DFT results

Q: What does rev-vdW-DF2 give for the elementary step Al(C2H5)3(ads) + ZrCl4(ads) → Al(C2H5)3Cl(ads) + ZrCl3(ads) on Al-terminated D0_23 ZrAl3(110) (remark: this method missed its lab check; further bonds break past the saddle)?
A: The activation barrier from the separately adsorbed reactants is 1.46 eV.

Task: estimate the HSE result for an Os_{Ti} center in rutile (TiO2) (charge +2, spin 1, about C2h symmetry, nucleus: O with 1 Os at 1.87 Å and 2 Ti at 2.09 to 2.10 Å, 1.87 Å from the atom with the most spin, mean of 2 alike).
Answer: isotropic ¹⁷O hyperfine coupling a -1.28 MHz, axial ¹⁷O hyperfine coupling b (A∥ = a + 2b) -8.20 MHz, quadrupole coupling eQVzz/h of ¹⁷O -1.69 MHz, field-gradient asymmetry η 0.60, net spin on the atom (in its Voronoi cell) 0.076 electrons and net s spin on the atom (in its PAW sphere) 0.001 electrons

Task: estimate the ωB97M-V/SMD//B3LYP-D4 result for the first intermediate in the aqueous cleavage of the Mo-O bond of MoO2(OH)-OMoO2OH (a cluster model of MoO3) by H2PO4⁻ (3 further explicit waters, etchant at 1 mol/L, a path on which the metal first binds the new group; at this point: with the bond whole and a new group other than water on the metal).
Answer: Mo-O Wiberg bond order (bond to the leaving group) 0.77, intrinsic atomic orbital charge on the central Mo 1.92 e and intrinsic atomic orbital charge on the leaving O -0.81 e

Q: What does TASK on r²SCAN geometries give for F-43m AlP containing 3.8×10²⁰ cm⁻³ of Se_P defects (1.56% of P sites) (periodic neutral impurities, r2SCAN lattice of the undoped host, spin-orbit coupling neglected) (remark: the same calculation in HSE06 missed its lab check)?
A: The calculated change in the band gap on doping (between the host-like band edges) is -0.023 eV.

Task: estimate the optB88-vdW//rev-vdW-DF2 result for cyclo[CH2CHCHCHCHCH] on O-covered Ru(10-15), θ(O) = 11.8 nm⁻² (1.35 nm² surface supercell) (remark: the same calculation in rev-vdW-DF2 missed its lab check on clean surfaces; an adsorbed state may be short-lived; the search may have missed a lower arrangement of the layer).
Answer: formation energy (against CH4(g) and H2(g)) 5.70 eV and change in adsorption energy from the clean surface (positive if weaker) 1.91 eV

Task: estimate the DD-RSH-CAM result for a Ge_{Se} center in monoclinic As2Se3 [P21/c, monoclinic] (4e position, CN = 2 (As), average neighbour distance 2.43 Å) (remark: a charge may not be stable).
Answer: transition level above valence band (+4/+2) 0.10 eV and transition level below conduction band (+4/+2) 2.06 eV

Task: estimate the GGA-PBEsol result for a single Rh adatom on α-cristobalite SiO2(101) with 4.9 NH2 per nm² (unreacted with the surface) (remark: the same calculation in r2SCAN+rVV10 missed its lab check; the surface is metastable, as it has a lower form).
Answer: binding energy against the free atom (positive if bound) 2.98 eV

Task: estimate the HSE result for a La_{Ge} center in ordered GeSe0.25S0.75 [P-1, triclinic] (chemically ordered alloy, 2i position bonded to 3 sulfur atoms at 2.44 Å on average, referenced to the pure elemental phases) (remark: a hybrid suits this metal reservoir poorly; not checked against measurements).
Answer: formation energy with Fermi level in mid gap -4.35 eV, most stable charge with Fermi level in mid gap 1 e and formation energy with Fermi level at valence band top (charge +1) -5.17 eV

Q: What does DD-r²SCAN give for N on O's site next to a vacancy of Sc in cubic Sc2O3 [Ia-3] (in its lowest form at each charge) (remark: the supercell may bias an open shell's anisotropy; not checked against measurements)?
A: The slope of the formation energy with tensile biaxial strain in the (001) plane (charge +1, Fermi level at the valence band top, minimum over orientations) is -34 meV/%, the slope of the formation energy with tensile biaxial strain in the (001) plane (charge +1, Fermi level at the valence band top, maximum over orientations) is 41 meV/%, the slope of the formation energy with tensile strain under uniaxial stress along [110] (charge +1, Fermi level at the valence band top, minimum over orientations) is -20 meV/% and the slope of the formation energy with tensile strain under uniaxial stress along [110] (charge +1, Fermi level at the valence band top, maximum over orientations) is 52 meV/%.

Q: What does rev-vdW-DF2//r²SCAN+rVV10 give for the reaction Zr* + 4 F* + HCl(g) → Zr vacancy + ZrF3Cl(g) + HF(g) at a top Zr atom (originally bonded to 6 F; already out on the surface, 6.4 Å from its lattice site) on fluorinated monoclinic ZrO2(-111), with 18.0 F per nm² (in a rebuilt form of the surface, 1.33 nm² cell) (remark: r2SCAN+rVV10 missed its lab check on which materials etch; the surface has many rebuilt forms, and lower ones may exist; the surface is metastable, as it has a lower form)?
A: The overall reaction energy per atom removed is 2.24 eV.

Q: What does r²SCAN+rVV10 give for a wurtzite-structured Al0.75Y0.25N(0001) thin film with zirconium-terminated ZrB2(0001) top and bottom electrodes shorted together (film 8 cation planes thick, ordered alloy with zigzag chains of the rarer cation, AlB2-type ZrB2 electrodes strained to fit it, ideal sharp interfaces, uniformly polarized single domain, first plane at the interface the polarization points away from) (remark: not checked against measurements; the electrode is strained by up to 5.6%)?
A: The density of states at the Fermi level in cation plane 7 is 0.011 per eV per cation and the density of states at the Fermi level in cation plane 8 is 0.098 per eV per cation.

Task: estimate the r²SCAN on HSE06 geometries result for a Tc_{Mg} center in MgO (charge +1, spin 1, about D4h symmetry, nucleus: O with 1 Tc at 2.12 Å and 5 Mg at 2.12 Å, 2.12 Å from the atom with the most spin, mean of 4 alike) (remark: in a test radical the isotropic part was over 25% off the all-electron value).
Answer: isotropic ¹⁷O hyperfine coupling a -2.14 MHz and axial ¹⁷O hyperfine coupling b (A∥ = a + 2b) -3.23 MHz

Q: What does HSE06 on r²SCAN geometries give for an O atom (bonded to 1 In and 3 Zn; 3.51 Å from the defect) at an O vacancy (charge 0; the missing O was bonded to 3 In; nearest metals In at 1.3 Å, In at 1.7 Å, In at 3.4 Å, Zn at 3.5 Å and In at 3.5 Å) in amorphous In-Zn-O with In:Zn = 2:1 (remark: such values missed their lab check; a learned potential made the glass; the structure isn't a minimum in HSE06; it may ionize in a larger cell; includes a lasting rearrangement of the glass)?
A: The quadrupole coupling C_Q of ¹⁷O is -2.47 MHz.

Q: What does rev-vdW-DF2//r²SCAN+rVV10 give for the reaction N-AlEt2* + NH2 → N-AlEt(NH2)* + Et (ligand's substitution by a radical; following N-H* + AlEt3 → N-AlEt2* + C2H6; the grafted Al is bonded to one N and one NH2 of the surface) on AlN(10-10) with adsorbed NH2 (one per top Al) and H (one per top N) (surface cell area 0.93 nm²) (remark: not checked against measurements)?
A: The reaction energy (from the separated reactants to the separated products) is -1.60 eV.

Q: What does rev-vdW-DF2//r²SCAN+rVV10 give for the etch reaction NiF2(s) + HI(g) → NiFI(g) + HF(g) of bulk crystalline NiF2 [P42/mnm] (remark: only r2SCAN+rVV10 has a lab check's verdict)?
A: The overall reaction energy per atom removed is 1.65 eV.

Q: What does harmonic transition-state theory on optB88-vdW//rev-vdW-DF2 give for MoBr4* → MoBr3* + Br* on the Si-terminated Mo3Si(110) surface with 3.7 N(CH3)2/nm² preadsorbed (1.35 nm² surface supercell) (remark: the same calculation in rev-vdW-DF2 missed its lab check on clean surfaces' barriers; the layer rearranges into a higher form than its reference, and a lower one may exist; the search may have missed a lower arrangement of the layer; any barrier to entering the layer is left out; may be too fast, as any rise to the separated fragments isn't counted)?
A: The log10 of the reaction probability per collision from the gas (300 °C, if the layer doesn't block it) is 0.0.